First-principles data

[r2SCAN+rVV10] α-cristobalite SiO2(101) with 4.9 single silanols per nm², etch step (*O)3Si(CH3) + Cl(g) → (*O)3Si(CH2•) + HCl(g) (Cl• taking H), 1.63 nm² cell: Cl-H distance at the transition state (a bond that the reaction forms) = 1.45 Å, scissile C–H bond length in the transition structure = 1.45 Å, ν_imag(TS) (lower bound) = 488 cm-1
[r2SCAN+rVV10] otherwise H-terminated diamond (110) surface, reaction Cl* + H* → HCl(g) (recombinative desorption) at two bonded surface atoms (C-Cl and C-H), periodic surface cell, 1.07 nm² (remark: the saddle may be that of another motion): TS distance between the Cl and H atoms that become bonded = 1.28 Å, TS bond length of the C–H bond that is cleaved = 4.17 Å, TS bond length of the C–Cl bond that is cleaved = 4.09 Å, lower bound on the imaginary vibrational wavenumber of the transition state = 133 cm-1